Computed values

Q: What does HSE06 give for La5P3Te (space group Cm)?
A: The atomic volume is 31 Å³/atom.

Q: What does r²SCAN give for Y2CoVN4 (space group P2_1/c, #14)?
A: The atomic volume is 12 Å³/atom.

Task: estimate the r²SCAN+rVV10 result for Ti3S4F (space group P1, #1).
Answer: atomic volume 17 Å³/atom

Task: estimate the r²SCAN+rVV10 result for Hf3P4 (space group Pnma, #62).
Answer: atomic volume 18 Å³/atom

Task: estimate the r²SCAN result for Li5NbO4 (space group Pmmn, #59).
Answer: atomic volume 11 Å³/atom

Task: estimate the r²SCAN result for SrCuScF6 (space group P321, #150).
Answer: atomic volume 14 Å³/atom

Q: What does r²SCAN give for K4Ag3NiTe4 (space group P-42m)?
A: The atomic volume is 30 Å³/atom.

Task: estimate the r²SCAN+rVV10 result for La2FeTe4 (space group I4/mmm).
Answer: atomic volume 29 Å³/atom